First-principles data

PET-OMAD-S (machine-learned potential) gives Al_Ga in GaOY₃ (space group Cmcm, no. 63) (1 out of 6) a substitutional energy of 0.6 eV.
CAM-B3LYP predicts that I_S (site 1 of 4) in 8H-SZn (space group P6₃mc, no. 186) (1 out of 32) (remark: doubtful) has a calculated widest DOS gap near the Fermi level EF of 2.645 eV, a total spin moment per cell of 0.500 μ_B and a largest atomic spin magnetic moment of 0.042 μ_B. In experiments on undoped SZn (8H, P63mc), the band gap is 3.83 eV.
PBE0 gives LaN₂OTa (space group Pbcm, no. 57) a calculated widest DOS gap near the Fermi level EF of 2.980 eV and a calculated E_LUMO − E_HOMO of 2.980 eV. Measurements on LaN2OTa (perovskite) find an optical gap of 2.0 eV (powder, from absorption onset wavelength, diffuse reflectance).
optPBE-vdW gives the (110) surface plane of NiTa₈ (space group I4/mmm, no. 139) (6.7-Å-thick slab) (remark: doubtful: it includes the strain energy of another functional's geometry) a surface formation energy of 2.7 J m-2.